Calculated properties

1. bare (0001) surface of α-Al2O3, surface Al atom (bonded to 3 O, and to O of the adsorbate; 0.2 Å above the adsorbate-free surface's top heavy atom; one of 3 alike) beside intact adsorbed dicobalt hexacarbonyl tert-butylacetylene, coverage 0.73 × 10¹⁴ cm⁻²: r²SCAN on r²SCAN+rVV10 geometries (remark: a bond of the surface opens) Q_Bader of Al (ground state) 2.47 e, final-state partial charge on Al from Bader analysis, including the charge of the core hole 2.95 e, initial-state Al 2p3/2 CLS range over like atoms (max − min) 0.20 eV